Calculated properties

r²SCAN gives the (101̄4) surface of Ti₃O₂ (titanium oxide) in R3̄c a surface energy per unit area of 2.1 J m-2. r²SCAN predicts that stannite Cu₂BeSnS₄(112) surface (remark: may be polar) has a surface energy per unit area of 0.5 J m-2. r²SCAN gives the (011̄5) surface of Sc₃Fe₇B₂ (scandium iron boride) in R3̄m a surface energy per unit area of 2.3 J m-2. r²SCAN predicts that Mg₂CdTeSe₂(310) surface in Cmc2₁ has a surface energy per unit area of 0.4 J m-2. r²SCAN gives the (112) surface of VNi₅Cu₂ intermetallic in I4/mmm (spin-paired calculation) a surface energy per unit area of 2.5 J m-2. r2SCAN+rVV10 predicts that the (0001) surface of HfSnO3 in R-3 has a surface energy per unit area of 0.1 J m-2. r2SCAN+rVV10 gives stannite-type Cu₂CdSiTe₄(102) surface a surface energy per unit area of 0.5 J m-2. r²SCAN predicts that the (110) surface of ErNi4As2 in P42/mnm (no spin) has a surface energy per unit area of 1.6 J m-2. r²SCAN gives the (114) surface of SrZnH₄ (strontium zinc hydride) in I4₁/a a surface energy per unit area of 0.4 J m-2. r2SCAN+rVV10 gives the (041) surface of KTbZnTe3 in Cmcm a surface energy per unit area of 0.4 J m-2. r²SCAN predicts that the (100) surface of Cu₂ScSe₃ (copper scandium selenide) in C2/m has a surface energy per unit area of 0.3 J m-2. r²SCAN gives the (100) surface of RbInTe₂ (rubidium indium telluride) in I4/mcm a surface energy per unit area of 0.2 J m-2. r²SCAN predicts that the (101) surface of PrAu₂In₄ intermetallic in Pnma has a surface energy per unit area of 0.9 J m-2. r²SCAN gives the (102) surface of HgBeTe2 in I-42d a surface energy per unit area of 0.3 J m-2. r²SCAN predicts that the (021) surface of AgZnGaS3 in C2221 has a surface energy per unit area of 0.5 J m-2. r²SCAN predicts that the (102) surface of CaAgGa₆ intermetallic in P4/mmm has a surface energy per unit area of 0.8 J m-2.